First-principles data

At the PBEsol level, LaAs3O8 (Cm) shows a lattice constant a of 13.50 Å, a lattice constant b of 3.833 Å, a lattice constant c of 5.834 Å, a density of 5.412 g/cm³, a mean distance to the nearest neighbour of 1.837 Å and a β of the conventional cell of 91.81 °. At the PBE+D3(BJ) level, GaInSeTe (P-6m2) shows a lattice constant a of 4.051 Å, a lattice constant c of 16.54 Å, a density of 5.527 g/cm³ and a mean distance to the nearest neighbour of 2.650 Å.